Calculated properties

- a free-standing (011) film of 8 cation layers cut from polar orthorhombic (Pca21) Hf0.5Zr0.5O2, polar axis c, Hf and Zr in alternate planes, with 1 × (O replaced by N on the positive face and H⁺ added on the negative face) per 37 Å² cell: HSE06 on r²SCAN+rVV10 geometries (remark: not checked against measurements; the bare film is only metastable; sensitive to the arrangement of H) change in ionisation energy from the bare film (from the bulk band edge, mean of both faces) -0.01 eV
- a free-standing (011) film of 8 cation layers cut from polar orthorhombic (Pca21) HfO2, polar axis c, at +1.5% biaxial strain, with 1 × (OH⁻ added on the positive face and H⁺ added on the negative face) per 38 Å² cell: HSE06 on r²SCAN+rVV10 geometries (remark: not checked against measurements; the bare film is only metastable; sensitive to the arrangement of H) change in ionisation energy from the bare film (from the bulk band edge, mean of both faces) 0.53 eV